Calculated properties

| crystal | space group | system | method | remark | result |
|---|---|---|---|---|---|
| BuPO3H2 adsorbed on Si0.5Ge0.5(100)-(2×1), with one H on each dimer atom | - | coverage 0.41 per nm², reacted: split into C4H10PO3 (on Si) and H (on Ge), 1 O-H bond opened | r2SCAN+rVV10 | not checked against measurements; one random arrangement of the alloy; other products may be lower | energy change on reactive adsorption of the gas-phase molecule (negative if exothermic) -1.17 eV |
| a 4-layer stack of BN in Ab Bc Ca Ab stacking | - | sites lettered from the bottom, anions in capitals, doped by two symmetric gates, carriers at 300 K, atoms held fixed | DFT-LDA | not checked against measurements; rough if the carriers fill a light pocket | height of the Fermi level above the top of the valence band at 3×10¹³ holes per square centimeter -1 meV; height of the Fermi level above the top of the valence band at 1×10¹³ holes per square centimeter 26 meV; height of the Fermi level above the top of the valence band at 0.3×10¹³ holes per square centimeter 54 meV |
| bare (100) face of TiN | - | reaction SiMe2Cl2 → SiMe2Cl* + Cl* (SiMe2Cl2 = dichlorodimethylsilane), 1.16 nm² cell | rev-vdW-DF2//r2SCAN+rVV10 | r2SCAN+rVV10 missed its lab check on barriers; a lower path may exist | surface reaction barrier starting from the adsorbed state 0.21 eV; ETS − E(separated reactants) -1.10 eV |
| dissociative attachment process e + GeBr2I → I⁻ + GeBr2 in the gas phase | - | - | PBE0-D3(BJ)//ωB97X-D3(BJ) | not checked against measurements | reaction threshold energy from thermochemistry at 0 K -1.93 eV |
| β-SiC | - | zinc incorporated on the carbon sublattice | r2SCAN meta-GGA | the spin is unsure | N_unpaired (q = +4) 0.0; N_unpaired (q = +3) 1; Zn site-projected magnetic moment inside the PAW augmentation sphere, defect charge +3 0.18 μB |
| ligand-exchange pathway from Ga(CH3)3 + AlH3 to GaH(CH3)2 + AlH2(CH3) in the gas phase | - | - | CCSD(T)//ωB97X-D3(BJ) | not checked against measurements | 298 K reaction enthalpy -7.2 kJ mol⁻¹ |
| GaN(0001) surface with spectator H adatoms away from the reaction site | - | reaction Ga(CH3)3(g) + NH2* → NH(Ga(CH3)2)* + CH4(g) (exchange with a surface group; the two bonds swap partners) at a surface Ga atom, H on three top atoms in four, a neighbouring Ga bears H, 1.05 nm² cell | r2SCAN+rVV10 | not checked against measurements; other bonds change too; the surface rearranged as it relaxed | reaction energy from separated reactants to separated products -1.00 eV; reaction energy to the adsorbed product state, referenced to the separated reactants, before desorption -1.14 eV; desorption energy of the gas-phase product 0.14 eV |
| non-crystalline In–Ga–Zn oxide with [In]:[Ga]:[Zn] = 1:3:6 | - | Zn atom (bonded to 4 O; 2.98 Å from the defect) at an O vacancy holding one H (charge +1; as H on metal; the missing O was bonded to 1 In and 2 Zn; nearest metals Zn at 1.9 Å, In at 2.1 Å, Zn at 2.4 Å, Zn at 3.0 Å and Zn at 3.0 Å) | HSE06 on r2SCAN geometries | such values missed their lab check; a learned potential made the glass | zinc-67 quadrupolar coupling C_Q -17.4 MHz |
| gas-phase dissociation CuCl(NCMe) → CuCl + MeCN | - | NCMe: acetonitrile | CCSD(T)//ωB97X-D3(BJ) | not checked against measurements | bond cleavage energy at 0 K 1.93 eV |
| SnCl4 adsorbed on the hydroxylated monoclinic ZrO2 (-111) surface (4.5 bridging OH/nm²) | - | coverage 0.75 per nm², intact | r2SCAN+rVV10 | a bond of the surface opens | slab deformation energy 1.72 eV; distortion energy of the adsorbate, E_dist,ads 1.96 eV; interaction term of the adsorption energy, with adsorbate and surface in their deformed geometries -6.43 eV; E_ads,nl (nonlocal dispersion part of the adsorption energy) -0.58 eV; zero-point energy change upon adsorption (ΔZPE) 0.03 eV; highest harmonic ν̃ of the adsorbate 363 cm⁻¹ |
| a Si dangling bond (backed by three C) with N in place of the Si near the interface of SiO2 on the polar faces of 4H-SiC | - | 0.8 Å into the 4H-SiC from interface 1, the Si face, (0001), of 4H-SiC against SiO2 | HSE06 hybrid DFT | one site in one model; this method missed its lab check | isotropic hyperfine coupling constant A_iso of the 14N nucleus with the most spin density, charge state +1 45.6 MHz |
| RhPb | P6/mmm | - | LAK | not checked against measurements; the lattice has imaginary phonons at 295 K in one or more functionals | Sharvin conductance per unit area through the (0001) plane 0.839 ×10¹⁵ S/m²; Sharvin conductance per unit area through the (10-10) plane 0.243 ×10¹⁵ S/m²; Sharvin conductance per unit area through the (11-20) plane 0.248 ×10¹⁵ S/m²; Sharvin conductance per unit area through the (10-11) plane 0.639 ×10¹⁵ S/m²; orientation-averaged ballistic conductance per unit area 0.485 ×10¹⁵ S/m² |
| electron-impact cracking of SiF(OH)2 gas to SiF(OH)⁺ + OH + 2e⁻ | - | - | B2GP-PLYP-D3(BJ)//ωB97X-D3(BJ) | not checked against measurements | reaction threshold energy from thermochemistry at 0 K 13.18 eV |
| Ni(cyclo-CCHCHCHCH)* → Ni* + cyclo-CCHCHCHCH* on Ni(111) | - | - | harmonic transition-state theory on r2SCAN+rVV10//rev-vdW-DF2 | the same calculation in rev-vdW-DF2 missed its lab check on barriers; the saddle has no imaginary mode on a rigid slab | log10 kf(200 °C) in s⁻¹ 4.3; log10 kf(300 °C) in s⁻¹ 5.7; log10 kf(400 °C) in s⁻¹ 6.8; log₁₀(k_−1/s⁻¹), reverse step, per site with θ = 1 for each reacting adsorbate, T = 300 °C 12.9 |
| interstitial N in a stack of amorphous SiO2 between TiN(001) electrodes with 1.7 extra O per nm² | - | 2.0 Å from the electrode's outer plane at interface 1, 8.6×10¹³ per cm² | DFT (PBEsol) | one site in one model; not checked against measurements | defect formation energy at the electrode Fermi level, referenced to N2 molecules 0.59 eV |
| gas-phase dissociative electron attachment e⁻ + StBu → tBu + S⁻ | - | parent molecule: tert-butanethiyl radical | CCSD(T)//ωB97X-D3(BJ) | not checked against measurements | reaction threshold energy from thermochemistry at 0 K 0.92 eV |
| amorphous Al2O3 with 7.2 OH per nm² | - | C atom (bonded to 2 H and 2 C; C-C 1.48 to 1.52 Å) of intact adsorbed butanal, coverage 0.90 per nm² | PBEsol ΔSCF on r2SCAN+rVV10 geometries | not checked against measurements; one small patch, and a learned potential made the glass; the surface is metastable, as it has a lower form; less sure, as electrons probably drifted into a level that the hole pulls down | core-level C 1s binding-energy shift (relative to C bonded to 2 H and 2 C in gaseous butanal, 1.50 and 1.52 Å from its heavy neighbours) 0.07 eV |
| 0.5 ML O(3-fold hollow)/Mo(110)-(2×1) | - | surface Mo atom (bonded to O and 10 Mo, and to O of the adsorbate; 1.1 Å below the adsorbate-free surface's top heavy atom) beside reacted CF3COOH (split into C2F3O2 (on Mo) and H (on Mo)), coverage 0.89 per nm² | RPBE ΔSCF on r2SCAN+rVV10 geometries | its lab check passed, but had no case like this; other products may be lower | Mo 3d5/2 core-level binding energy relative to EF (calibrated against one experimental peak) 228.19 eV; Mo 3d5/2 chemical shift referenced to the substrate's own Mo 3d5/2 line 0.30 eV |
| Al(CH3CH(CH2)CH3)I2 surface species on γ-TiAl(110) cut so that Al forms the outermost layer | - | - | r2SCAN+rVV10//rev-vdW-DF2 | the same calculation in rev-vdW-DF2 missed its lab check; some starts fell apart, so it may be short-lived; the slab's lower magnetic state isn't used | adsorption energy E_ads (negative = bound) -2.08 eV; formation energy referenced to solid Al and gas-phase CH4, HI and H2 -1.24 eV |
| amorphous InGaZnO4 of low density (5.24 g/cm³) | - | Zn atom (bonded to 5 O; 3.09 Å from the defect) at interstitial H (charge -1; as a hydroxyl; nearest metals Zn at 2.7 Å, In at 2.8 Å, Ga at 2.8 Å, In at 3.0 Å and Zn at 3.1 Å) | HSE06 on r2SCAN geometries | such values missed their lab check; a learned potential made the glass; metals trap two of the electrons, and in HSE06 such forms are almost never as stable as charge +1; includes a lasting rearrangement of the glass | zinc-67 quadrupolar coupling C_Q 22.4 MHz |
| second transition state in the aqueous cleavage of the Y-O bond of Y(OH)2(H2O)-OSi(OH)3 (a cluster model of a silicate of Y) by HF | - | 3 further explicit waters, etchant at 1 mol/L, a path on which the metal first binds the new group; at this point: 2 H transfers | B3LYP-D4/C-PCM | - | yttrium–oxygen separation along the bond to the leaving group 2.464 Å; absolute value of the imaginary frequency 852 cm⁻¹ |
| non-crystalline In–Ga–Zn oxide with [In]:[Ga]:[Zn] = 3:1:1 | - | O atom (bonded to 2 In and 1 Zn at 1.91 to 2.11 Å), defect-free, quenched sample 4 | r2SCAN meta-GGA | such values missed their lab check; a learned potential made the glass | ¹⁷O QCC (C_Q) 4.17 MHz; quadrupole asymmetry parameter η 0.72 |
| gas-phase reaction Zr(NMe2)3(OSiH3) → Zr(NMe2)3 + OSiH3 | - | - | a collision-limit estimate on ωB97M(2)//PBE0-D3(BJ) | not checked against measurements | upper-bound log10 k(p→∞) at 200 °C, with k in s⁻¹ -44.4; upper-bound log10 k(p→∞) at 300 °C, with k in s⁻¹ -33.4; upper-bound log10 k(p→∞) at 400 °C, with k in s⁻¹ -25.6 |
| a-HfO2 slab with 6.7 surface OH per nm² | - | reaction O-H* + Hf(MeCp)2Me(OMe) → O-Hf(MeCp)2(OMe)* + CH4 (Hf(MeCp)2Me(OMe) = methoxo(methyl)bis(methylcyclopentadienyl)hafnium) at a full inhibitor layer of butylphosphonic acid (bound by BuPO3H2 + OH* → PC4H10O3* + H2O; 3.3 per nm²), less one molecule per cell,, 1.19 nm² cell, gas at 10 Pa | transition-state theory on r2SCAN+rVV10 | not checked against measurements; a product has no bond to the surface, and might desorb; a surface atom is drawn up, over an unknown barrier; an unconfirmed saddle; one patch of a glass that a learned potential made; with estimated vibrations | common logarithm of the rate coefficient for the reverse process (per second) at 250 °C 1.3 |
| reaction Al(iPr-amd)(C2H5)* → Al(iPr-amd)* + C2H5* on Al/Co-terminated CoAl(110) | - | iPr-amd: N,N'-diisopropylacetamidinate | harmonic transition-state theory on optB88-vdW//rev-vdW-DF2 | the same calculation in rev-vdW-DF2 missed its lab check on barriers | log10 kf(200 °C) in s⁻¹ 11.2; log10 kf(300 °C) in s⁻¹ 11.6; log10 kf(400 °C) in s⁻¹ 11.9; log₁₀(k_−1/s⁻¹), reverse step, per site with θ = 1 for each reacting adsorbate, T = 300 °C 7.8 |
| Mo(C6H6)2 on θ-TaN(0001), clean Ta-terminated slab | - | coverage 1.12 per nm², intact | r2SCAN+rVV10 | partly dissociated, with a bond stretched by over 18%; the surface is metastable, as it has a lower form | shortest Mo_ads–Ta_surf bond distance 2.84 Å; shortest C_ads–Ta_surf bond distance 2.22 Å; shortest H_ads–Ta_surf bond distance 1.97 Å; largest Δd(Mo-C) on adsorption 0.639 Å; largest Δd(C-H) on adsorption 0.097 Å; maximum change in C–C bond length upon adsorption 0.078 Å |
| dissociative attachment process e + MoO2HCl → O⁻ + Mo(O)HCl in the gas phase | - | - | B2GP-PLYP-D3(BJ)//ωB97X-D3(BJ) | not checked against measurements | reaction threshold energy from thermochemistry at 0 K 5.22 eV |
| Si3H8* dissociation to SiH3SiHSiH3* + H* on Ni-terminated δ-Ni2Si(100) (cell axes ordered b < a < c) | - | - | RPBE//rev-vdW-DF2 | the barrier may be too low, as DFT didn't follow the whole path; it probably has a faster way to split | apparent activation barrier, referenced to the gas-phase reactant -1.93 eV |
| diamond cubic Si | Fd-3m | Se on Si's site next to a vacancy of Si, charge +1, spin 1/2, about Cs symmetry, nucleus: Si with 4 Si at 2.34 to 2.38 Å, 5.92 Å from the atom with the most spin, mean of 2 alike | HSE06 hybrid DFT | the isotropic part lacks core polarization | ²⁹Si A-tensor principal component of least magnitude -14.6 MHz; ²⁹Si hyperfine parameter A2 (principal values ordered by magnitude) -14.8 MHz; silicon-29 hyperfine interaction along the principal axis of strongest coupling -24.6 MHz |
| gallium zinc oxide (amorphous, 1 Ga per 1 Zn) | - | O atom (bonded to 2 Ga and 1 Zn; 3.77 Å from the defect) at an O vacancy (charge +2; the missing O was bonded to 1 Ga and 3 Zn; nearest metals Ga at 2.1 Å, Zn at 2.2 Å, Zn at 2.2 Å, Zn at 2.2 Å and Ga at 3.0 Å) | LAK on r2SCAN geometries | such values missed their lab check; a learned potential made the glass; includes a lasting rearrangement of the glass; the sign means little, as η is near 1 | ¹⁷O QCC (C_Q) 5.35 MHz |
| AlN(10-10), with one NH2 on each top Al and one H on each top N, after replacing 1.1 NH2 per nm² by F | - | 0.93 nm² cell | rev-vdW-DF2//r2SCAN+rVV10 | - | surface-modification-induced change in vacuum level relative to the electrostatic potential at the slab center 0.26 eV |
| polar orthorhombic (Pca21) ZrO2 with Ti on 6.25% of the cation sites | - | (111) film at -1% biaxial strain, one quasi-random Zr30Ti2O64 cell, single domain, axis 1 the long one and 3 along the polarization as counted from fluorite | r2SCAN+rVV10 | not checked against measurements | piezoelectric coefficient e33 -2.06 C/m²; piezoelectric coefficient e31 -2.01 C/m²; piezoelectric coefficient e32 -2.28 C/m²; piezoelectric coefficient e15 -0.34 C/m²; piezoelectric coefficient e24 0.76 C/m² |